DFT results

Calculations on the (10-1) surface of PdPtZn in Pm (ending in Pd over Zn and Pt) with DFT-r2SCAN yield a work function Φ of 4.54 eV.
Calculations on the (0001) surface plane of hexagonal dysprosium cobalt boride (Dy2Co7B3) in P6/mmm (DyCo2 termination above 3 Co) with DFT-r2SCAN yield a work function Φ of 3.89 eV.
Calculations on the (001) surface plane of triclinic magnesium titanium vanadium oxide (MgTi3V5O16) in P1 (O (out of 3 O) termination above V) with DFT-r2SCAN yield a work function Φ of 6.58 eV.
With DFT-r2SCAN, we obtain for the (101) surface plane of tetragonal ScMn4Al8 intermetallic in I4/mmm (a half-occupied layer of Al termination above Al and Mn2Al2) a work function Φ of 4.29 eV.
Calculations on the (103) surface plane of tetragonal barium ruthenium phosphide (BaRu2P2) in I4/mmm (Ru termination above BaP2) with DFT-r2SCAN yield a work function Φ of 3.67 eV.
Calculations on the (10-10) surface plane of hexagonal nickel niobium sulfide (NiNb3S6) in P6_322 (NiNb2S4 termination above NiNb2S4) with DFT-r2SCAN yield a work function Φ of 4.51 eV.
Calculations on the (130) surface of Fe5Co in Cmmm (ending in Fe2Co over 3 Fe) with DFT-r2SCAN yield a work function Φ of 3.78 eV.
With DFT-r2SCAN, we obtain for the rhombohedral ordered Ta0.5Nb0.5C(10-14) surface in R-3m (TaNbC2 termination above TaNbC2) a work function Φ of 3.62 eV.
Calculations on the (0001) surface plane of hexagonal niobium iron germanide (NbFe6Ge6) in P6/mmm (2 Ge termination above Ge) with DFT-r2SCAN yield a work function Φ of 4.99 eV.
Calculations on the (01-12) surface plane of rhombohedral La2MnIr3 intermetallic in R-3m (a half-occupied layer of MnIr termination above La) with DFT-r2SCAN yield a work function Φ of 3.14 eV.
Calculations on the tetragonal Ca2ZnSbN(001) surface in P4/mmm (a half-occupied layer of ZnSb termination above Ca2N) with DFT-r2SCAN yield a work function Φ of 4.84 eV.
With DFT-r2SCAN, we obtain for the Th6Mn23-type Zr6Fe23(110) surface in Fm-3m (a half-occupied layer of Fe termination above Zr2Fe11) a work function Φ of 4.17 eV.